DFT results

| Crystal | Symmetry | Case | Theory | Remark | Result |
|---|---|---|---|---|---|
| anion dissociation (SiF3(NCO)⁻ → SiF2(NCO)⁻ + F, gas phase) | - | - | ωB97M-V//ωB97X-D3(BJ) | not checked against measurements | dissociation energy at 0 K 4.58 eV |
| wurtzite AlN with Y on 16.7% of the cation sites, with the dopants filling adjacent basal planes in turn | - | stress-free, Al40Y8N48 cell, single domain | HSE | not checked against measurements | piezoelectric constant e33 1.33 C/m²; piezoelectric constant e31 -0.46 C/m²; piezoelectric constant e15 -0.60 C/m²; piezoelectric constant e31,f of a clamped film -0.95 C/m² |
| monoclinic gallium(III) oxide | - | vacancy–H defect pair (v_{O}–H_{i}), charge +1, at a 3-fold site of O, Cs symmetry, local vibrational mode: the only one, mainly a stretch of Ga-H | HSE06 at r2SCAN's lattice | the H fills the vacancy | harmonic wavenumber 1638 cm-1 |
| SeOF2 → SeOF + F (gas phase) | - | - | ωB97M-V//ωB97X-D3(BJ) | not checked against measurements | bond dissociation energy at 0 K 3.68 eV |
| bare Mo(110) | - | C atom (in C4F4; bonded to 2 F and C, and to Mo of the surface) of reacted hexafluorobutadiene (split into C4F4 (on Mo) and 2 × F (on Mo)), coverage 0.89 per nm² | r2SCAN ΔSCF on r2SCAN+rVV10 geometries | not checked against measurements; other products may be lower | core-level C 1s binding-energy shift (relative to C bonded to 2 F and C in gaseous C4F6, after adding the adsorbate-free surface's work function) -4.33 eV; initial-state part of the C 1s shift (relative to C bonded to 2 F and C in gaseous C4F6, after adding the adsorbate-free surface's work function) -1.18 eV; final-state (screening) part of the C 1s shift (relative to C bonded to 2 F and C in gaseous C4F6, after adding the adsorbate-free surface's work function) -3.15 eV |
| SiC (silicon carbide) | P63mc | stacking fault with Zhdanov notation (3,2) on (0001), 4H polytype, Zhdanov symbol read in the direction of the Si-terminated face | PBEsol on r2SCAN geometries | not checked against measurements | fault energy 2.6 mJ/m² |
| GaF3(01-12) slab at its fivefold-coordinated site | - | reaction Ga* + TMEDA(g) → Ga(TMEDA)* (TMEDA = tetramethylethylenediamine) at a top Ga atom (originally bonded to 5 F), surface area of 2.01 nm² per cell | r2SCAN+rVV10 | not checked against measurements | reaction energy of the ligand's uptake -3.34 eV |
| bare TiN(100) slab | - | bis(ethylcyclopentadienyl)ruthenium adsorbed on a full inhibitor layer of butyltrihydroxysilane (bound by Si(nBu)(OH)3 → SiC4H11O3* + ½ H2; 5.6 per nm²), less one molecule per cell,, A = 1.78 nm² per cell | transition-state theory on r2SCAN+rVV10 | not checked against measurements; with estimated vibrations | Arrhenius activation energy of molecular desorption (250 °C) 0.54 eV; log10 of the prefactor of molecular desorption in s⁻¹ (250 °C) 18.2; log10 of the rate constant of molecular desorption in s⁻¹ (150 °C) 11.8; log10 of the rate constant of molecular desorption in s⁻¹ (250 °C) 13.0 |
| gaseous GeHCl | - | name: chlorogermylene | binary-encounter-Bethe (BEB) theory on Hartree-Fock orbitals with an ωB97M-V threshold | not checked against measurements | electron-impact ionization rate coefficient (Maxwellian electrons, kT = 2 eV) 2.8e-16 m³/s; electron-impact ionization rate coefficient (Maxwellian electrons, kT = 3 eV) 2.1e-15 m³/s; electron-impact ionization rate coefficient (Maxwellian electrons, kT = 5 eV) 1.3e-14 m³/s; electron-impact ionization rate coefficient (Maxwellian electrons, kT = 10 eV) 6e-14 m³/s |
| the reaction CH3C(O)2CHC(CH2)O* → CH3C(O)2CHC(CH)O* + H* on Ru(10-15) | - | - | RPBE//rev-vdW-DF2 | not checked against measurements | reaction energy (each species adsorbed separately) 0.32 eV |
| bare Cu(111) | - | reaction Ru(tmm)(CO)3 → Ru(tmm)(CO)2* + CO* (Ru(tmm)(CO)3 = tricarbonyl(trimethylenemethane)ruthenium) at a full inhibitor layer of 1-octanethiol (bound by OctSH → C8H17S* + ½ H2; 6.1 per nm²), less one molecule per cell,, 1.48 nm² cell | r2SCAN+rVV10 | an unconfirmed saddle; the inhibitors move aside, over an unknown barrier | reacting Ru-C distance at the transition state 3.08 Å; reacting Ru-Cu distance at the transition state 2.93 Å; reacting C-Cu distance at the transition state 1.89 Å |
| Si at the coincidence-site-lattice interface Ru(0001)/bcc Ta(110) | - | Γ = 1/0.76 atoms/nm², 6:5 interface supercell, twisted by 19.5°, Ta lattice strained 0.2% and -1.8% | GGA-PBEsol | the same calculation in r2SCAN missed its lab check; an idealized interface, with no sites tried inside the Ta; the conductor would break within itself first | Rice-Wang change in the work of separation per solute atom (negative if embrittling) (solute on the Ru fracture surface) -0.72 eV |
| NiSi2 (nickel disilicide) | Fm-3m | freestanding 1.24 nm thick membrane with (111) surface orientation, made, 12-atomic-layer slab, Si-terminated on both sides, unrelaxed spacing of 0.78 Å to the subsurface Ni layer, ordered O adlayer of 8 atoms/nm² on the top surface | RPBE on rescaled r2SCAN geometries | not checked against measurements | adsorption energy per O atom (against ½ O2, negative if bound, without zero-point energy) -2.06 eV |
| SiHI2 + CH4 abstraction channel of the gas-phase SiH2I2 + CH3 reaction | - | - | ωB97M-V//ωB97X-D3(BJ) | this method missed its lab check on activation energies | activation enthalpy at 298 K (from separated reactants, doublet path) 18.2 kJ/mol |
| rutile germania | P42/mnm | substitutional Al impurity at the Ge site (Al_{Ge}), charge 0, spin 1/2, about Cs symmetry, nucleus: O with 3 Ge at 1.86 to 1.92 Å, 2.65 Å from the atom with the most spin, mean of 2 alike | PBEsol on HSE06 geometries | - | isotropic ¹⁷O hyperfine coupling a -1.06 MHz; axial ¹⁷O hyperfine coupling b (A∥ = a + 2b) -4.68 MHz; quadrupole coupling eQVzz/h of ¹⁷O 7.27 MHz; net spin on the atom (in its Voronoi cell) 0.026 electrons |
| reaction [Al(OH)2(H2O)3]⁺(aq) ⇌ [Al(OH)3(H2O)2](aq) + H⁺(aq) | - | - | ωB97M-V/SMD//B3LYP-D4 with 12 explicit outer waters | this method missed its lab check; the method's mean absolute error on like measurements is 1.6 log units | pKa at 25 °C 5.5; standard Gibbs energy of reaction at 25 °C 31.4 kJ/mol |